DFT results

When O_i in amorphous InGaZnO4 with a low mass density of 5.53 g/cm³ (where the defect of charge 0 is a peroxide species, first O coordinated to Ga at 1.87 Å and Zn at 1.95 Å, second to Zn at 1.96 and 2.19 Å) is calculated with r2SCAN (remark: a learned potential made the glass; not checked against measurements, and a related check on crystals missed; a single hole may be bound too weakly; one site in one model; includes a lasting rearrangement of the glass), the (-/0) defect level below the bottom of the conduction band is 1.15 eV and the (-/0) defect level above the top of the valence band is 0.35 eV.